Calculated properties

Within rev-vdW-DF2, a single Co adatom on a MoSe<sub>2</sub> monolayer (remark: the same calculation in r2SCAN+rVV10 missed its lab check on metal adatoms) is found to have an atomic adsorption energy with respect to the isolated atom (negative means binding) of -2.326 eV. Within r²SCAN+rVV10, a single Ti atom adsorbed on the Pt(111) surface at a biaxial tensile strain of 3% (remark: this method missed its lab check on metal adatoms; the slab's magnetism may be an artefact) is found to have an atomic adsorption energy with respect to the isolated atom (negative means binding) of -6.930 eV. Within r²SCAN+rVV10, a single oxygen atom on the (100) face of iridium (remark: not checked against measurements) is found to have an atomic adsorption energy with respect to the isolated atom (negative means binding) of -4.965 eV. Within r²SCAN+rVV10, a single Co adatom on Cu(111) with Ta in a quarter of its top layer (remark: this method missed its lab check on metal adatoms; the adatom is metastable, as it's lower once it enters or rearranges the surface; functionals disagree on its spin; the added element's arrangement is assumed) is found to have an atomic adsorption energy with respect to the isolated atom (negative means binding) of -3.524 eV. a single platinum atom on the (100) face of tungsten was studied in r²SCAN+rVV10 (remark: this method missed its lab check on metal adatoms; the program warned about an electronic state; the slab's magnetism may be an artefact), where its atomic adsorption energy with respect to the isolated atom (negative means binding) equals -7.254 eV. Within rev-vdW-DF2, a single In adatom on TiN(111), with a full layer of O in the places of the next N (remark: the same calculation in r2SCAN+rVV10 missed its lab check on metal adatoms; an idealized termination) is found to have an atomic adsorption energy with respect to the isolated atom (negative means binding) of -2.779 eV. a single W adatom on Mo(211) was studied in r²SCAN+rVV10 (remark: this method missed its lab check on metal adatoms; the adatom is metastable, as it's lower once it enters or rearranges the surface; the slab's magnetism may be an artefact), where its atomic adsorption energy with respect to the isolated atom (negative means binding) equals -6.768 eV. Within PBEsol, a single chromium atom on the (0001) face of rhenium (remark: the same calculation in r2SCAN+rVV10 missed its lab check on metal adatoms; functionals disagree on its spin) is found to have an atomic adsorption energy with respect to the isolated atom (negative means binding) of -3.399 eV. Within RPBE, a single zirconium atom on the (100) face of tantalum (remark: the same calculation in r2SCAN+rVV10 missed its lab check on metal adatoms; functionals disagree on its spin) is found to have an atomic adsorption energy with respect to the isolated atom (negative means binding) of -5.186 eV. a single rhenium atom on the (0001) face of hafnium was studied in r²SCAN+rVV10 (remark: this method missed its lab check on metal adatoms; the slab's magnetism may be an artefact), where its atomic adsorption energy with respect to the isolated atom (negative means binding) equals -5.920 eV. a single Ta adatom on bare CoSi2(111), ending in a Si-Co-Si trilayer was studied in RPBE (remark: the same calculation in r2SCAN+rVV10 missed its lab check on metal adatoms), where its atomic adsorption energy with respect to the isolated atom (negative means binding) equals -7.509 eV. Within rev-vdW-DF2, a lone Mn adatom on biaxially stretched single-layer MoS<sub>2</sub> (1.5% tensile strain) (remark: the same calculation in r2SCAN+rVV10 missed its lab check on metal adatoms; functionals disagree on its spin) is found to have an atomic adsorption energy with respect to the isolated atom (negative means binding) of -1.297 eV. Within r²SCAN+rVV10, a single boron atom on the (100) face of iron (remark: not checked against measurements) is found to have an atomic adsorption energy with respect to the isolated atom (negative means binding) of -6.688 eV. Within r²SCAN+rVV10, a single Ge adatom on bare ZrN(100) (remark: not checked against measurements; the program warned about an electronic state) is found to have an atomic adsorption energy with respect to the isolated atom (negative means binding) of -4.518 eV. Within PBEsol, a single chromium atom on the (0001) face of ruthenium (remark: the same calculation in r2SCAN+rVV10 missed its lab check on metal adatoms; functionals disagree on its spin) is found to have an atomic adsorption energy with respect to the isolated atom (negative means binding) of -3.794 eV. Within r²SCAN+rVV10, a single H adatom on monolayer 1T-PtS2 (remark: not checked against measurements) is found to have an atomic adsorption energy with respect to the isolated atom (negative means binding) of -1.521 eV.